Calculated properties

Compound & Symmetry & Functional & Energy of formation [eV/atom] \\
\hline
ordered ScMg$_{1.5}$Zn$_{1.5}$ & Pm & r2SCAN & -0.20 \\
TiCuAu$_{4}$ intermetallic & Pmmm & r2SCAN & -0.21 \\
W4Mo3 & I4/mmm & r2SCAN & 0.00 \\
iron rhodium zinc silicide FeRh$_{4}$Zn$_{2}$Si & P4/mmm & r2SCAN & -0.59 \\
Zr$_{5}$Mo intermetallic & P4/mmm & r2SCAN & 0.06 \\
Rb3AgCo2Cl8 & P-3m1 & r2SCAN+U+rVV10 & -1.50 \\
YbGa$_{2}$ intermetallic & P6/mmm & r2SCAN & -0.63 \\
scandium zinc aluminum germanide Sc$_{3}$ZnAl$_{3}$Ge$_{2}$ & P$\bar{6}$2m & r2SCAN & -0.62 \\
TaRu6In5 & Cmmm & r2SCAN & -0.15 \\
WNi9Al2 & P4/mmm & r2SCAN & -0.32 \\
ZrCuZn & P63/mmc & r2SCAN & -0.24 \\
SrCuIn$_{6}$ intermetallic & P4/mmm & r2SCAN & -0.26 \\
thallium neptunium fluoride TlNp$_{2}$F$_{8}$ & C2/m & r2SCAN & -3.72 \\
CsMgCd3As3 & Pmm2 & r2SCAN+rVV10 & -0.48 \\
Y$_{6}$Pd$_{2}$Zn intermetallic & Immm & r2SCAN & -0.49 \\
potassium vanadium bromide K$_{2}$V$_{3}$Br$_{8}$ & C2/m & r2SCAN+U+rVV10 & -1.41 \\